Computed values

According to MS-B86bl, rhombohedral Ti3Cu2AgS8 (R-3m) has a N(E) within ~0.4 eV of EF of 0.372 states/eV per atom.
At the GAM level, trigonal PdPt6Sn4 (P3m1) shows a N(E) within ~0.4 eV of EF of 0.400 states/eV per atom.
At the HSE06+D3(BJ) level, monoclinic VMo3S7Se (Cm) shows a N(E) within ~0.4 eV of EF of 0.195 states/eV per atom.
According to vdW-DF, tetragonal CuSn3O4 (P4mm) has a N(E) within ~0.4 eV of EF of 0.225 states/eV per atom.
According to DFT (PBEsol), monoclinic V2RhNi8 (C2/m) has a N(E) within ~0.4 eV of EF of 1.177 states/eV per atom.
At the DFT (LDA) level, orthorhombic VMoWReSe8 (Pmm2) shows a N(E) within ~0.4 eV of EF of 0.423 states/eV per atom.
At the HSE06+D3(BJ) level, monoclinic ReWS2Se2 (Pm) shows a N(E) within ~0.4 eV of EF of 0.105 states/eV per atom.
According to hybrid DFT (HSE06), CsUZrTe5 (Pmma) (+1.5% shear strain between [001] and [010]) has a N(E) within ~0.4 eV of EF of 0.234 states/eV per atom, a spin polarisation in the vicinity of the Fermi level of 9.57 % and a maximum spin magnetic moment on a single atom of 1.996 Bohr magnetons.
According to DFT (r2SCAN), orthorhombic TiCu3Al8 (C222) (at a pressure of 12 GPa) has a N(E) within ~0.4 eV of EF of 0.343 states/eV per atom.
According to DFT (PBEsol), triclinic CoIrSb2O8 (P-1) has a N(E) within ~0.4 eV of EF of 0.498 states/eV per atom.
According to DFT (r2SCAN), orthorhombic Nb8Sn3AuC4 (Imm2) has a N(E) within ~0.4 eV of EF of 0.484 states/eV per atom.
At the DFT (PBEsol) level, trigonal In3Al3P5Sb (P3m1) shows a N(E) within ~0.4 eV of EF of 0.101 states/eV per atom.
According to DFT (LDA), NiCu6Al7 (P2/m) (remark: doubtful) has a N(E) within ~0.4 eV of EF of 0.244 states/eV per atom.
According to hybrid DFT (HSE06), NpNi2Pb2 (I4/mmm) has a N(E) within ~0.4 eV of EF of 0.679 states/eV per atom and a spin polarisation in the vicinity of the Fermi level of 22.50 %.
According to DFT (r2SCAN), monoclinic Ru6Cu2IrCo6 (Cm) (+1.6% strain along [001], no Poisson relaxation) (remark: not the ground state) has a N(E) within ~0.4 eV of EF of 0.988 states/eV per atom, a spin polarisation in the vicinity of the Fermi level of -9.25 %, a maximum spin magnetic moment on a single atom of 2.070 Bohr magnetons, a strain energy of 3.940 meV atom⁻¹ and a longitudinal stress in uniaxial tension (+) or compression (−) of 6.232 GPa.
At the DFT (PBEsol) level, CaLaScCu6 (P6/mmm) shows a N(E) within ~0.4 eV of EF of 0.616 states/eV per atom.
According to MS-PBEl, orthorhombic Ga2In2B2AsSb5 (Pmm2) has a N(E) within ~0.4 eV of EF of 0.046 states/eV per atom.
According to WC, Ta7Ni6 (R-3m) has a N(E) within ~0.4 eV of EF of 0.940 states/eV per atom.
At the DFT (LDA) level, Cu3GeS4 (Pmn21) shows a N(E) within ~0.4 eV of EF of 0.498 states/eV per atom.
According to hybrid DFT (HSE06), monoclinic Zr3TaC2 (Pm) has a N(E) within ~0.4 eV of EF of 0.492 states/eV per atom.
At the DFT (PBEsol) level, orthorhombic lanthanum cuprate (La2CuO4) (Cmce) (+0.75% shear, axes [001] and [100]) shows a N(E) within ~0.4 eV of EF of 0.157 states/eV per atom, a strain energy of 0.224 meV atom⁻¹ and a shearing stress of 0.704 GPa.
According to vdW-DF-cx, Nb6V5Ni (Immm) has a N(E) within ~0.4 eV of EF of 1.274 states/eV per atom.
According to MS-B86bl, orthorhombic TaTiIr10 (Pmmm) (biaxial ε∥ = +2%, (001) plane) has a N(E) within ~0.4 eV of EF of 0.774 states/eV per atom.
According to r²SCAN+D3(BJ), monoclinic C2H4Sb4 (P21/c) (ε_biax = +2% in the (010) plane, all other strains zero) has a N(E) within ~0.4 eV of EF of 0.144 states/eV per atom, a strain energy of 2.594 meV atom⁻¹ and an average of the two in-plane principal stresses (tension taken as positive) of 1.119 GPa.
According to DFT (PBEsol), monoclinic Cu3AuAg2Zn8 (Pm) (at a pressure of 10 GPa) (remark: doubtful: the cell's symmetry or starting geometry may have kept it from a lower structure) has a N(E) within ~0.4 eV of EF of 0.217 states/eV per atom.
At the DFT (r2SCAN) level, orthorhombic Ni3Ag5 (Cmmm) (↑↓↑↓ spin stacking of (100) planes) shows a N(E) within ~0.4 eV of EF of 0.929 states/eV per atom and a maximum spin magnetic moment on a single atom of 0.491 Bohr magnetons.
According to DFT (r2SCAN), IrNi3Co6Al2 (P3m1) has a N(E) within ~0.4 eV of EF of 0.865 states/eV per atom, a spin polarisation in the vicinity of the Fermi level of -58.02 % and a maximum spin magnetic moment on a single atom of 1.989 Bohr magnetons.
According to DFT (r2SCAN), tetragonal Nb4O5 (P42/nmc) (biaxial ε∥ = +1.2%, (100) plane) has a N(E) within ~0.4 eV of EF of 0.319 states/eV per atom, a strain energy of 4.009 meV atom⁻¹ and an average of the two in-plane principal stresses (tension taken as positive) of 4.663 GPa.
According to r²SCAN-L, orthorhombic Cu6BiSbSe8 (Amm2) (remark: doubtful: the average over energy may be far from the value at the Fermi level itself, and can even change the other way) has a N(E) within ~0.4 eV of EF of 0.587 states/eV per atom.
At the DFT (PBEsol) level, rhombohedral Ba2CoB2O6 (R-3m) (remark: doubtful: the average over energy may be far from the value at the Fermi level itself, and can even change the other way) shows a N(E) within ~0.4 eV of EF of 0.337 states/eV per atom.
According to PBEsol+SOC, trigonal Ca3FeNb2O9 (P-3m1) has a N(E) within ~0.4 eV of EF of 0.163 states/eV per atom, a maximum spin magnetic moment on a single atom of 3.665 Bohr magnetons and a maximum absolute site-resolved orbital moment m_orb of 0.056 Bohr magnetons.
According to DFT (PBEsol), Y2ScZn6Al6 (Fmmm) (+1.2% uniaxial strain along [001]) has a N(E) within ~0.4 eV of EF of 0.290 states/eV per atom, a strain energy of 1.179 meV atom⁻¹ and a longitudinal stress in uniaxial tension (+) or compression (−) of 1.572 GPa.